- the reaction Ru(C2H5)Cl(CO)3* → RuCl(CO)3* + C2H5* on Ru(0001): harmonic transition-state theory on r2SCAN+rVV10//rev-vdW-DF2 (remark: the same calculation in rev-vdW-DF2 missed its lab check on barriers; a ligand is bound by another atom than usual; only an estimate, as no saddle converged) lg(k_fwd/s⁻¹) at 200 °C 0.6, lg(k_fwd/s⁻¹) at 300 °C 2.9, lg(k_fwd/s⁻¹) at 400 °C 4.5
- AlCl* → Al* + Cl* on Mo(110): harmonic transition-state theory on rev-vdW-DF2 (remark: this method missed its lab check on barriers) lg(k_fwd/s⁻¹) at 200 °C 9.3, lg(k_fwd/s⁻¹) at 300 °C 9.8, lg(k_fwd/s⁻¹) at 400 °C 10.2, log10(k_rev/s⁻¹) at 300 °C, per site at unit coverages 7.6, log10 of the reactive sticking coefficient at 300 °C 0.0